HSE06 on r2SCAN geometries gives a Zn atom (bonded to 3 O; to 4 O without the defect; 1.70 Å from the defect) at an O vacancy holding one H (charge -1; as H on metal; the missing O was bonded to 3 In and 1 Zn; nearest metals Zn at 1.5 Å, Zn at 1.7 Å, Zn at 1.8 Å, Zn at 2.4 Å and Zn at 3.2 Å) in amorphous InGaZnO4 (a-InGaZnO4) (remark: such values missed their lab check; a learned potential made the glass; metals trap two of the electrons, and in HSE06 such forms are almost never as stable as charge +1; includes a lasting rearrangement of the glass) a ⁶⁷Zn quadrupolar coupling constant C_Q of 16.8 MHz.

HSE06 on r2SCAN geometries gives a Zn atom (bonded to 4 O at 1.90 to 2.05 Å) (the higher in coupling of 2 such) in amorphous In-Zn oxide (In:Zn = 1:3) (defect-free, quenched sample 3) (remark: such values missed their lab check; a learned potential made the glass; the sign means little, as η is near 1) a ⁶⁷Zn quadrupolar coupling constant C_Q of -16.9 MHz.